Q: What does rev-vdW-DF2//r2SCAN+rVV10 give for the reaction Ru(tmm)(CO)3 → Ru(tmm)(CO)2* + CO (Ru(tmm)(CO)3 = tricarbonyl(trimethylenemethane)ruthenium) at a full inhibitor layer of HCOOH (bound by HCOOH + NH2* → CHO2* + NH3; 4.3 per nm²) on a-Si3N4 with 4.3 NH2/nm² and 4.3 NH/nm² (1.16 nm² surface unit cell) (remark: not checked against measurements; its edge-sharing tetrahedra may be unusually reactive; one patch of a glass that a learned potential made; the slab has a lower form)?
A: The ΔE, separated reactants → adsorbed products is 0.69 eV and the reaction energy to the fully separated products, referenced to the separated reactants is 0.99 eV.

Q: What does r2SCAN+rVV10//rev-vdW-DF2 give for the reaction Me-amd* → CH3NC(CH2)NCH3* + H* on Si-terminated IrSi(011) (axes b < a < c) (Me-amd: N,N'-dimethylacetamidinate) (remark: not checked against measurements)?
A: The reaction energy for separately adsorbed reactants and products is 0.52 eV.

Task: estimate the rev-vdW-DF2 result for the Mo(CO)4* fragmentation step giving Mo(CO)3* + CO* on an Mo(321) slab (remark: this method puts whole depositions too far uphill).
Answer: reaction energy for separately adsorbed reactants and products -0.54 eV

Task: estimate the r2SCAN+rVV10//rev-vdW-DF2 result for the reaction SiCH3* → CH3* + Si* on Si-terminated TaSi2(10-12) (remark: not checked against measurements).
Answer: reaction energy for separately adsorbed reactants and products 0.22 eV

Task: estimate the optB88-vdW//rev-vdW-DF2 result for the dissociation of adsorbed SiH3I into adsorbed SiH3 and I on Cu(111) (remark: not checked against measurements).
Answer: reaction energy for separately adsorbed reactants and products -1.01 eV

Q: What does rev-vdW-DF2 give for AlClI3* → AlClI2* + I* on Al/Ni-terminated NiAl(110) (remark: this method puts whole depositions too far uphill; an adsorbate has partly split; a pose with a barely broken bond is lower)?
A: The reaction energy for separately adsorbed reactants and products is -0.06 eV.

Q: What does RPBE//rev-vdW-DF2 give for the reaction acac* + HCOOH* → Hacac* + HCOO* on Rh(111) (Hacac: acetylacetone (enol), acac: acetylacetonate) (remark: not checked against measurements)?
A: The reaction energy for separately adsorbed reactants and products is -0.36 eV.

Task: estimate the RPBE//rev-vdW-DF2 result for the dissociation of adsorbed CH3C(C)CH2 into adsorbed CH3C(C)CH and H on Ru(10-11) (remark: not checked against measurements).
Answer: reaction energy for separately adsorbed reactants and products -0.47 eV

Q: What does rev-vdW-DF2 give for H transfer from adsorbed CH2NH to the Mo/Si-terminated tetragonal MoSi2(110) surface to give CHNH* and H* (remark: not checked against measurements)?
A: The reaction energy for separately adsorbed reactants and products is -0.06 eV.

Q: What does rev-vdW-DF2//r2SCAN+rVV10 give for the reaction O-H* + Hf(NMe2)4 → O-Hf(NMe2)3* + HNMe2 (Hf(NMe2)4 = tetrakis(dimethylamido)hafnium) at a full inhibitor layer of bis(dimethylamino)dimethylsilane (bound by SiMe2(NMe2)2 + H* → SiC4H12N* + C2H7N; 1.4 per nm²) on Cu2O(100) with 5.6 bridging OH per nm² (a model of copper's native oxide) (1.43 nm² cell) (remark: not checked against measurements)?
A: The ΔE, separated reactants → adsorbed products is -1.12 eV and the reaction energy to the fully separated products, referenced to the separated reactants is -0.71 eV.

Task: estimate the HSE06-D3(BJ)//r2SCAN+rVV10 result for the reaction 2 As (top layer) → As2(g) + a dimer vacancy (desorption of a group V dimer) at the two atoms of one dimer (bare As and bare As) on clean In0.5Ga0.5As(001)-c(4×4)β surface (middle dimer of the dimer group, 1.38 nm² slab cell) (remark: not checked against measurements; for the first to leave a perfect terrace; one random arrangement of the alloy).
Answer: reaction energy to the separated products 4.27 eV

Q: What does r2SCAN+rVV10 give for the reaction Si-N + NH3 → Si-NH2 + H-N of one molecule with one Si-N bond in Si2N2O with an amorphous structure (lowest value found among bonds of this type) (remark: this method missed its lab check on reaction energies; a learned potential made the glass)?
A: The energy change on reaction, starting from the free gas and the gas-free glass (negative when favoured) is -1.15 eV.

Task: estimate the rev-vdW-DF2 result for CH2NCHC* → CHNCHC* + H* on Co/Si-terminated CoSi(100) (remark: not checked against measurements).
Answer: reaction energy for separately adsorbed reactants and products 0.17 eV

Q: What does ωB97M-V//r2SCAN+rVV10 give for the reaction O-H* + Hf(MeCp)2Me(OMe) → O-Hf(MeCp)2Me* + MeOH (Hf(MeCp)2Me(OMe) = methoxo(methyl)bis(methylcyclopentadienyl)hafnium) at a full inhibitor layer of aniline (bound by aniline + OH* → C6H6N* + H2O; 4.2 per nm²), less one molecule per cell, on amorphous HfO2 with 6.7 OH per nm² (1.19 nm² cell) (remark: not checked against measurements; a surface atom is drawn up, over an unknown barrier; one patch of a glass that a learned potential made)?
A: The ΔE, separated reactants → adsorbed products is 0.45 eV and the reaction energy to the fully separated products, referenced to the separated reactants is 0.93 eV.

Q: What does r2SCAN+rVV10 give for the reaction OctSH → C8H17S* + H* (by C-H scission; OctSH = 1-octanethiol) on clean tungsten (110) surface (1.48 nm² surface unit cell) (remark: not checked against measurements)?
A: The ΔE, separated reactants → adsorbed products is -3.14 eV.

Q: What does RPBE//rev-vdW-DF2 give for the dissociation of SiH3CH3* into SiH2CH3* and H* on the Si-terminated HfSi(210) surface (lattice parameters b < c < a) (remark: not checked against measurements)?
A: The reaction energy for separately adsorbed reactants and products is -0.06 eV.

Q: What does r2SCAN+rVV10//rev-vdW-DF2 give for AlH3Br* → AlH2Br* + H* on Al/Sc-terminated Al3Sc(111) (remark: this method puts whole depositions too far uphill)?
A: The reaction energy for separately adsorbed reactants and products is -0.57 eV.

Q: What does HSE06-D3(BJ)//r2SCAN+rVV10 give for the reaction O-H* + MoO2Cl2 → O-MoO2Cl* + HCl at a full inhibitor layer of ethanol (bound by EtOH + OH* → C2H5O* + H2O; 4.5 per nm²), less one molecule per cell, on hydroxylated monoclinic ZrO2(-111), with 4.5 bridging OH per nm² (1.33 nm² cell) (remark: not checked against measurements; the separated products may be too high)?
A: The reaction energy to the fully separated products, referenced to the separated reactants is -1.39 eV.

Task: estimate the rev-vdW-DF2 result for AlH(CH3)Cl(a) → Al(CH3)Cl(a) + H(a) on the Al-terminated (110) face of Al3Ta (remark: this method puts whole depositions too far uphill).
Answer: reaction energy for separately adsorbed reactants and products 0.64 eV

Q: What does r2SCAN+rVV10//rev-vdW-DF2 give for the reaction Ni(CH2CHCH)* → Ni* + CH2CHCH* on Ni-terminated δ-Ni2Si(100) (axes b < a < c) (remark: this method puts whole depositions too far uphill)?
A: The reaction energy for separately adsorbed reactants and products is 0.24 eV.

Q: What does r2SCAN+rVV10 give for the reaction O-H* + Hf(OiPr)4 → O-Hf(OiPr)3* + iPrOH (Hf(OiPr)4 = tetraisopropoxohafnium) at a full inhibitor layer of acetic acid (bound by AcOH + OH* → C2H3O2* + H2O; 3.4 per nm²) on a-SiO2 with an OH site density of 4.1 sites/nm² (1.45 nm² surface unit cell) (remark: not checked against measurements; one patch of a glass that a learned potential made; the separated products may be too high; the slab has a lower form)?
A: The reaction energy to the fully separated products, referenced to the separated reactants is -0.74 eV.

Task: estimate the r2SCAN+rVV10//rev-vdW-DF2 result for SiO* dissociation to O* and Si* on NiSi(111) with mixed Ni/Si termination (remark: not checked against measurements).
Answer: reaction energy for separately adsorbed reactants and products -0.12 eV

Task: estimate the rev-vdW-DF2 result for N(CH3)3* → CH3N(CH2)CH3* + H* on Al/Rh-terminated RhAl(110) (remark: not checked against measurements).
Answer: reaction energy for separately adsorbed reactants and products -0.01 eV

Q: What does rev-vdW-DF2 give for the dissociation of adsorbed COOH into adsorbed COH and O on Co(0001) (remark: not checked against measurements)?
A: The reaction energy for separately adsorbed reactants and products is -0.46 eV.

Q: What does r2SCAN+rVV10 give for the reaction Si-CH3 + HCl → Si-Cl + CH4 of one molecule with one Si-CH3 bond in methyl-terminated OSG (SiCOH) with Me/Si ≈ 0.67 (Si27C18O45H54 cell) (on average for 3 bonds taken as representative) (remark: this method missed its lab check on reaction energies; the glass is a bond-switching model)?
A: The ΔE_r (free gas + empty glass → reacted glass + free gaseous byproduct, < 0 if favorable) is -1.07 eV.

Task: estimate the RPBE//r2SCAN+rVV10 result for the reaction H* + H* → H2(g) (recombinative desorption) at two neighbouring top atoms (Ge-H and Ge-H) on (111) face of silicon capped with hydrogen atoms (surface cell area 1.15 nm²) (remark: not checked against measurements).
Answer: reaction energy to the separated products 1.49 eV, reaction energy to the adsorbed products, before desorption 1.53 eV and energy cost of desorbing the gaseous product from the surface -0.04 eV

Q: What does r2SCAN+rVV10//rev-vdW-DF2 give for Ti(NH3)F4* → Ti(NH2)F4* + H* on N/Ti-terminated TiN(100) (remark: this method puts whole depositions too far uphill)?
A: The reaction energy for separately adsorbed reactants and products is 0.28 eV.

Task: estimate the rev-vdW-DF2//r2SCAN+rVV10 result for the etch step Br2(g) → 2 Br (each on 1 Ni) (Br2 breaking its Br-Br bond) on pristine NiO(100) surface (surface unit cell of 1.38 nm²) (remark: not checked against measurements; a structure isn't fully relaxed; its electronic state is in doubt; no Hubbard U).
Answer: reaction energy relative to the separated reactants -1.88 eV

Task: estimate the optB88-vdW//rev-vdW-DF2 result for the elementary step Ti(CH3)Cl* + * → TiCl* + CH3* on Si-terminated TiSi2(111) in the C54 phase (remark: this method puts whole depositions too far uphill).
Answer: reaction energy for separately adsorbed reactants and products -0.34 eV

Q: What does optB88-vdW//rev-vdW-DF2 give for AlHI(a) → AlI(a) + H(a) on the Al-terminated (110) face of Al3Ti (remark: this method puts whole depositions too far uphill)?
A: The reaction energy for separately adsorbed reactants and products is 0.10 eV.

Task: estimate the ωB97M-V//r2SCAN+rVV10 result for the reaction O-[C3H9Si]* + HfCl4 → O-HfCl3* + [C3H9Si]Cl at a full inhibitor layer of (dimethylamino)trimethylsilane (bound by SiMe3(NMe2) + H* → SiC3H9* + C2H7N; 3.4 per nm²), less one molecule per cell, on amorphous InGaZnO4 with 6.9 OH per nm² (1.16 nm² cell) (remark: not checked against measurements; includes a rearrangement of the surface; one patch of a glass that a learned potential made; the slab has a lower form).
Answer: reaction energy to the fully separated products, referenced to the separated reactants -0.65 eV

Task: estimate the ωB97M-V//r2SCAN+rVV10 result for the reaction Si-H* + SiMe3(NMe2) → Si-SiMe3* + HNMe2 (SiMe3(NMe2) = (dimethylamino)trimethylsilane) on Si(100)-(2×1), with one H on each dimer atom (1.18 nm² cell) (remark: not checked against measurements).
Answer: ΔE, separated reactants → adsorbed products -0.23 eV, reaction energy to the fully separated products, referenced to the separated reactants 0.10 eV and reaction energy for desorption of the gaseous product 0.33 eV